First-principles data

Within r2SCAN on r2SCAN+rVV10 geometries, a V atom (in Cl3V; bonded to 3 Cl, and to 2 O of the surface) of the adsorbed product of the step O-H* + VCl4 → O-VCl3* + HCl on silanol-terminated SiO2 (α-cristobalite, (101) face) with 4.9 single ≡Si–OH sites per nm² (adsorbed at a surface density of 0.61 × 10¹⁴ per cm²) (remark: the product may have lower forms; less sure, as electrons probably drifted into a level that the hole pulls down) is found to have a Bader charge of V (with the core hole, counting its charge) of 1.70 e, a local spin moment of V (with the core hole) of 1.30 μB and an adsorbate's gain of Bader electrons with the core hole (which overstates the charge transfer) of 0.46.
Within r2SCAN, a S_Si-F_i pair in diamond cubic silicon (charge 0, C1 but nearly Cs symmetry, local vibrational mode: the only one, mainly a stretch of Si-F) is found to have a share of the mode's kinetic energy (on the defect's F) of 0.64, a share of the mode's kinetic energy (on a Si 1.62 Å from the defect's F) of 0.36 and an angle of the motion from a ⟨111⟩ direction (for the defect's F) of 8 degrees.
Within harmonic transition-state theory on rev-vdW-DF2, the reaction Ru(CH2CHCHCH2)(PhEt)* → Ru(CH2CHCHCH2)* + PhEt* on Ru(10-15) precovered with 1.2 PhEt per nm² (1.69 nm² cell, PhEt: ethylbenzene) (remark: this method missed its lab check on clean surfaces' barriers; an adsorbate's ring lies on the surface, and has nearly left its metal; the barrier may be too high, as the path starts above the reactants' lowest state; the saddle has no imaginary mode on a rigid slab; may be too fast, as any rise to the separated fragments isn't counted) is found to have a log10 of the forward rate constant in s⁻¹ (200 °C) of 1.8, a log10 of the forward rate constant in s⁻¹ (300 °C) of 3.7 and a log10 of the forward rate constant in s⁻¹ (400 °C) of 5.0.
Within r2SCAN, the bound S–vacancy pair, with the vacancy on the Si site, in orthorhombic zirconium disilicide [Cmcm, No. 63] (energetically most favorable Si site, S adjacent to 8 Si and 4 Zr, including the cost of creating the vacancy, relative to gas-phase S2 and elemental Si) (remark: not checked against measurements) is found to have a solution energy (without zero-point energy) of -0.26 eV and a solution energy (with zero-point energy) of -0.24 eV.
Within r2SCAN+rVV10, the etch step (*Si)SiCl3 + *Ge-Cl → *Si-*Ge + SiCl4(g), where the two that stay were already bonded before the step (SiCl4 leaving, with a neighbour's Cl; once the site has reacted with 2 HCl) on (2×1) Si0.5Ge0.5(100) with one chlorine atom chemisorbed on each atom of the surface dimers (cleaving the 2.38 Å bond of the Si initially bound to Cl (2.04, 2.04, 2.04 Å) and a second Si (2.38 Å), 1.22 nm² slab cell) (remark: this method missed its lab check on barriers; includes the strain of a crowded layer; one random arrangement of the alloy) is found to have an activation barrier of 1.40 eV.
Within r2SCAN, the bound I–vacancy pair, with the vacancy on the O site, in tetragonal iridium oxide [P4_2/mnm, No. 136] (remark: not checked against measurements; the small cell strains the interstitial, raising its energy) is found to have a log10 of the vacancies per host atom needed to trap half of the I (100 °C) of -64.1, a log10 of the vacancies per host atom needed to trap half of the I (400 °C) of -35.6 and a log10 of the vacancies per host atom needed to trap half of the I (800 °C) of -22.4.
the prereaction complex for gas-phase formation of BBr2OCH(CH3)2 and HBr from BBr3 and CH3CH(CH3)OH by protonolysis (multiplicity: singlet) was studied in r2SCAN-D4//ωB97X-D3(BJ) (remark: not checked against measurements), where its enthalpy at 298 K relative to the separated reactants equals -61.4 kJ/mol.
Within ωB97X-D3(BJ), the exit-channel complex of the gas-phase GaF3 + Si2Cl6 → Ga(SiCl3)F2 + SiCl3F silylation (multiplicity: singlet) is found to have an entropy at 298 K and 1 bar relative to the separated reactants of -146.6 J/(mol K) and a total Hirshfeld charge on the first reactant's atoms of -0.25 e.
adsorbed Cl atom on the Si-terminated (011) surface of PtSi (cell axes b < a < c) carrying 5.1 preadsorbed F per nm² (lateral cell area: 1.58 nm²) was studied in optB88-vdW//rev-vdW-DF2 (remark: the same calculation in rev-vdW-DF2 missed its lab check on clean surfaces; the surface itself rearranges; the layer rearranges into a higher form than its reference, and a lower one may exist), where its adsorption energy (negative if bound) equals -2.92 eV and its change in adsorption energy from the clean surface (positive if weaker) equals 0.87 eV.
Within r2SCAN, an O atom (bonded to 1 In and 2 Ga; 3.40 Å from the defect) at an O vacancy (charge 0; the missing O was bonded to 1 In and 2 Ga; nearest metals In at 1.2 Å, Ga at 1.6 Å, Ga at 3.2 Å, Ga at 3.3 Å and Ga at 3.4 Å) in amorphous InGaZnO_x (In/Ga/Zn molar ratio 1/4/1) (remark: such values missed their lab check; a learned potential made the glass; includes a lasting rearrangement of the glass; the sign means little, as η is near 1) is found to have a quadrupole coupling C_Q of ¹⁷O of -4.02 MHz and a field-gradient asymmetry η of 0.99.
dmap dissociation from adsorbed AlH(dmap) on Al-terminated NiAl(100) (dmap: 1-dimethylamino-2-propoxide) was studied in rev-vdW-DF2, where its Al-O distance in the transition state (breaking bond) equals 2.33 Å, its magnitude of the transition state's imaginary frequency (rigid slab) equals 71 cm-1, its net Bader charge on the adsorbate in the transition state equals -1.43 e and its zero-point correction to the forward barrier equals -0.08 eV.
Within HSE06 on r2SCAN geometries, a Ga atom (bonded to 6 O; 2.46 Å from the defect) at interstitial H (charge +1; as a hydroxyl; nearest metals Ga at 2.5 Å, In at 2.5 Å, Ga at 2.7 Å, In at 2.7 Å and Ga at 3.0 Å) in a-InGaO (In:Ga = 3:1) (remark: such values missed their lab check; a learned potential made the glass; includes a lasting rearrangement of the glass) is found to have a quadrupole coupling C_Q of ⁷¹Ga of 18.1 MHz.
Within r2SCAN, calcium interstitial in hydrogenated SiCN glass, 21 at.% hydrogen (charge state q = 0, lowest-energy site per supercell, averaged over supercells) (remark: not checked against measurements; the glass is a bond-switching model; the guest binds to a flaw of the glass in some cells; the glass settled further in some cells) is found to have a solution energy (against bulk Ca) of -3.51 eV and a solution energy (against a free Ca atom) of -5.62 eV.
Within binary-encounter-Bethe (BEB) theory on G0W0 levels//ωB97X-D3(BJ), gaseous Zn(NMe2) (name: (dimethylamido)zinc) (remark: not checked against measurements) is found to have an electron-impact ionization rate coefficient (Maxwellian electrons, kT = 2 eV) of 7.3e-16 m³/s, an electron-impact ionization rate coefficient (Maxwellian electrons, kT = 3 eV) of 4.1e-15 m³/s, an electron-impact ionization rate coefficient (Maxwellian electrons, kT = 5 eV) of 2e-14 m³/s and an electron-impact ionization rate coefficient (Maxwellian electrons, kT = 10 eV) of 9e-14 m³/s.
diffusion of the interstitial O along the coincidence interface of NiAl(110) with Ta-terminated WC-type TaN(0001) (matched at 13:20 surface cells, rotated by 16.1°, TaN strained by 1.5% and -0.6%) was studied in RPBE (remark: the same calculation in r2SCAN missed its lab check; an idealized interface), where its migration barrier (along [001]) equals 1.76 eV, its migration barrier (along [1-10]) equals 1.76 eV, its migration barrier in the easiest direction minus the bulk's equals 1.67 eV and its migration barrier in the easiest direction minus the bulk's, plus the segregation energy equals -0.57 eV.
Within DD-PBE0 on HSE06 geometries, Ag_Si in 4H-silicon carbide (4H polytype, charge +1, spin 1, on the hexagonal site of Si, about C1 symmetry, nucleus: Si with 4 C at 1.86 to 1.89 Å, 1.86 Å from the atom with the most spin) (remark: the isotropic part lacks core polarization) is found to have an isotropic ²⁹Si hyperfine coupling a of 10.1 MHz and an axial ²⁹Si hyperfine coupling b (A∥ = a + 2b) of 0.10 MHz.
The band of the O-H stretch of OH bonded to Ga (one mode per cell) at the reacting site after the step O-H* + O-ZnEt* → (O)2Zn* + C2H6 (earlier: ZnEt2 binds at O-H and loses Et as C2H6) on a-InGaZnO4 with 6.9 surface OH sites per nm² (A_cell = 1.2 nm²) was studied in rev-vdW-DF2 (remark: one small patch, and a learned potential made the glass; the product may have lower forms), where its mean length of the stretching bonds equals 0.973 Å.
Within HSE06, an O vacancy with added NH near the interface of HfO2/SiO2 on Si(001) (model 2) (0.0 Å below the upper SiO2/Si(001) interface (interface 1), in the Si) (remark: one site in one model; the passivant doesn't stay bonded at the defect; this method missed its lab check) is found to have an isotropic Si-29 hyperfine coupling of the atom with the most spin (charge state -1) of -169.1 MHz.
Within rev-vdW-DF2, the reaction Co(acac)2(g) + CH3OH(g) → Co(s) + 4 C2H4(g) + 2 CO2(g) + HCHO(g) (acac: acetylacetonate) (remark: this method missed its lab check, putting depositions too far uphill) is found to have an electronic reaction energy of 3.17 eV, a reaction free energy with each gas at 1 bar (200 °C) of -0.95 eV, a reaction free energy with each gas at 1 bar (300 °C) of -1.71 eV and a reaction free energy with each gas at 1 bar (400 °C) of -2.47 eV.
Zr on Al's site next to Zr on Al's site in α-Al2O3 [R-3c] (in its lowest form at each charge) was studied in HSE06 (remark: the supercell may bias an open shell's anisotropy; not checked against measurements), where its slope of the formation energy with tensile biaxial strain in the (001) plane (charge -1, Fermi level at the valence band top) equals -700 meV/%, its slope of the formation energy with tensile strain under uniaxial stress along [100] (charge -1, Fermi level at the valence band top, minimum over orientations) equals -288 meV/% and its slope of the formation energy with tensile strain under uniaxial stress along [100] (charge -1, Fermi level at the valence band top, maximum over orientations) equals -221 meV/%.
CF2 on a fluorinated monoclinic ZrO2(001) slab with 7.5 F in bridging sites per nm² (associative (non-dissociative) adsorption at 0.93 nm⁻²) was studied in r2SCAN+rVV10, where its deformation energy of the surface equals 1.12 eV, its deformation energy of the adsorbate equals 0.43 eV, its interaction energy of the deformed adsorbate and surface equals -2.98 eV, its nonlocal dispersion term of the adsorption energy equals -0.23 eV, its zero-point energy change on adsorption equals 0.10 eV and its highest harmonic wavenumber of the adsorbate equals 1214 cm-1.
A Zn atom (bonded to 4 O; 3.92 Å from the defect) at an O vacancy holding one H (charge -1; as H on metal; the missing O was bonded to 1 Ga and 3 Zn; nearest metals Zn at 1.7 Å, Zn at 1.9 Å, Ga at 2.2 Å, Zn at 2.6 Å and Ga at 3.2 Å) in amorphous Ga-Zn oxide (Ga:Zn = 1:1) was studied in r2SCAN (remark: not checked against measurements; a learned potential made the glass; metals trap two of the electrons; without the cell's charged background, about 0.2 eV higher per unit of positive charge; with the core hole its sign may differ), where its initial-state Zn 1s binding-energy shift (relative to its element's mean in the defect-free film) equals 0.60 eV and its initial-state Zn 1s binding-energy shift (relative to the same atom without the defect) equals 0.43 eV.
Within rev-vdW-DF2, a bilayer of boron phosphide on WSSe (Se-W-S from the bottom) in AbA Cb stacking (site order bottom to top, uppercase = anion, coherently strained layers) (remark: not checked against measurements; sensitive to the choice of valence shells) is found to have an energy relative to AbA Ba stacking of -27.72 meV per unit cell and an interlayer spacing between the facing atomic planes of 3.271 Å.
Within optB86b-vdW, 6-layer MoS2 in the AbA CaC AbA BcB CaC AbA stacking sequence (site order: bottom to top, uppercase = anion) (remark: not checked against measurements) is found to have a mean electrostatic potential at layer 2's atoms minus layer 1's (from the bottom) of 65.3 mV, a mean electrostatic potential at layer 3's atoms minus layer 2's (from the bottom) of -58.1 mV, a mean electrostatic potential at layer 4's atoms minus layer 3's (from the bottom) of -59.4 mV, a mean electrostatic potential at layer 5's atoms minus layer 4's (from the bottom) of -59.6 mV and a mean electrostatic potential at layer 6's atoms minus layer 5's (from the bottom) of -66.5 mV.
A Ti atom (bonded to 1 H at 1.96 Å, 1 O at 2.04 Å, 1 C at 2.12 Å and 3 Al at 2.73 to 3.21 Å; bonded to the added H; in the electrode's outer plane) at interstitial H (0.9 Å outside the electrode's outer plane) in a stack of HfO2 (amorphous) contacted on both sides by Ti3AlC(001) was studied in LAK ΔSCF on r2SCAN geometries (remark: atoms' shifts narrowly missed their lab check; one small model of the interface; the stack's own moments are left out), where its core-level Ti 2p binding-energy shift (relative to the same atom without the defect) equals -0.06 eV.
the reaction WHCp2* → WH(Cp)* + (Cp)* on W(110) was studied in harmonic transition-state theory on RPBE//rev-vdW-DF2 (remark: an adsorbate's ring lies on the surface, and has nearly left its metal), where its log10 of the forward rate constant in s⁻¹ (200 °C) equals 11.2, its log10 of the forward rate constant in s⁻¹ (300 °C) equals 11.4 and its log10 of the forward rate constant in s⁻¹ (400 °C) equals 11.6.
Within r2SCAN (VASP), phosphorus on a selenium site at an I2-type (0001) stacking fault in hexagonal cadmium selenide [P6_3mc, No. 186] (q = -1) is found to have a Bader charge of P (on the site nearest the fault plane) of -0.8 e, a shortest P-Cd distance (on the site nearest the fault plane) of 2.482 Å, a displacement of P off its site (on the site nearest the fault plane) of 0.01 Å, a Bader charge of P (far from the fault) of -0.8 e, a shortest P-Cd distance (far from the fault) of 2.482 Å and a displacement of P off its site (far from the fault) of 0.01 Å.
Within HSE06 on r2SCAN+rVV10 geometries, polar orthorhombic Hf0.5Zr0.5O2 (space group 29) with a cation-site Sn fraction of 6.25% (film orientation (111), -2% biaxial strain, single quasi-random Hf15Zr15Sn2O64 supercell, lowest unconstrained path located for switching 32 formula units) (remark: not checked against measurements) is found to have a switching barrier of 28.9 meV per formula unit.
An O atom (in O2; bonded to O, and to Si of the surface; accepting an H bond from N) of reacted O3 (split into H2NO (with NH2 from the slab, with no bond to the surface) and O2 (on Si)) on (10-10) surface of β-Si3N4 with NH2 and NH coverages of 4.5 and 4.5 nm⁻² (adsorbed at a surface density of 0.76 × 10¹⁴ per cm²) was studied in HSE06 ΔSCF on r2SCAN+rVV10 geometries (remark: its lab check passed, but had no case like this; other products may be lower; less sure, as electrons probably drifted into a level that the hole pulls down), where its core-level O 1s binding energy (from the vacuum level of the adsorbate-free surface, calibrated to one measured line) equals 536.82 eV.
An O atom (bonded to 3 Ga; 2.46 Å from the defect) at interstitial H (charge -1; as a hydroxyl; nearest metals Ga at 2.4 Å, Ga at 2.5 Å, Ga at 2.5 Å, Ga at 2.7 Å and Ga at 2.8 Å) in a-InGaO (In:Ga = 1:5) was studied in HSE06 on r2SCAN geometries (remark: such values missed their lab check; a learned potential made the glass; metals trap two of the electrons, and in HSE06 such forms are almost never as stable as charge +1), where its quadrupole coupling C_Q of ¹⁷O equals 4.19 MHz.
Al_i in wurtzite aluminum nitride (overall spin moment 0 μB when the defect charge is +3, 1 μB when it is +2, metastable arrangement when it is +2) was studied in DD-r2SCAN (remark: one charge is never the lowest (negative U); one vibration describes it poorly; from an extrapolated curve; such barriers missed their lab check, and real ones can be far lower), where its Marcus capture barrier (electron capture at charge +3) equals 0.06 eV and its Marcus capture barrier (hole capture at charge +2) equals 0.91 eV.
the oxygen vacancy (V_O) with adjacent aluminum-for-hafnium substitution (2 Al for 2 Hf) near the interface of amorphous InGaZnO4 with amorphous HfO2 (distance from interface 1 into the amorphous HfO2: 0.0 Å) was studied in HSE06 (remark: one site in one model; a metastable level; the glass itself may hold the carrier; the defect moves or rebonds away from this site; includes a wider rearrangement of the stack; an unsure charge correction; this method missed its lab check), where its transition level above valence band of amorphous InGaZnO4 (+1/0) equals 0.67 eV.